Within HSE06, rhombohedral NaGaSnP2 (space group R3m) is found to have a formation energy of -0.39 eV per atom.
Within r2SCAN, rhombohedral ScZrB2N (space group R3m) is found to have a formation energy of -1.41 eV per atom.
Within r2SCAN, monoclinic Rh4Pd6ZnSi5 (space group Pm) is found to have a formation energy of -0.66 eV per atom.
scheelite-type silver perrhenate was studied in r2SCAN+rVV10, where its formation energy equals -1.43 eV per atom. When it is measured, the formation enthalpy is -176 kcal/mol (298 K).
Within r2SCAN+rVV10, tetragonal Cd2AuInTe4 (space group I-42m) is found to have a formation energy of -0.38 eV per atom.
tetragonal TcAlGe (space group P4/nmm) was studied in r2SCAN, where its formation energy equals -0.42 eV per atom.
triclinic Ti3Ru2O11 (space group P-1) was studied in r2SCAN, where its formation energy equals -2.26 eV per atom.
Within r2SCAN, tetragonal ThHfO4 (space group I41/a) is found to have a formation energy of -3.94 eV per atom.
orthorhombic BiTaTeO6 (space group Pna21) was studied in r2SCAN, where its formation energy equals -1.97 eV per atom.
chalcopyrite zinc germanium nitride was studied in r2SCAN+rVV10, where its formation energy equals -0.39 eV per atom.
Mg2Rh3Si (space group R-3m) was studied in r2SCAN, where its formation energy equals -0.60 eV per atom.
Within r2SCAN, orthorhombic ordered W0.5Mo0.5I2 (space group Cmc21) is found to have a formation energy of -0.37 eV per atom.
Within r2SCAN, monoclinic Sr2RhCd (space group P21/m) is found to have a formation energy of -0.30 eV per atom.
trigonal Ca2RuC18H18Br6 (space group P-3) was studied in r2SCAN+rVV10, where its formation energy equals -0.39 eV per atom.
Within r2SCAN+D4, trigonal Zr4N3Cl2 (space group P-3m1) is found to have a formation energy of -2.00 eV per atom.
cubic Na2CdF4 (space group Fd-3m) was studied in r2SCAN, where its formation energy equals -2.69 eV per atom.